Simulation summary

When a substitutional Cl impurity at the C site in β-SiC (3C polytype, charge +2, spin 1/2, about Td symmetry, nucleus: C with 4 Si at 1.88 to 1.89 Å, 5.25 Å from the atom with the most spin, mean of 4 alike) is calculated with HSE06 (remark: the cell is far too small for this state), the ¹³C isotropic hyperfine parameter a_iso is 11.3 MHz, the b(¹³C) (where A∥ = a + 2b) is 0.02 MHz, the Voronoi atomic spin population ρ is 0.002 electrons and the local s-channel spin population (PAW-sphere projection) is 0.002 electrons.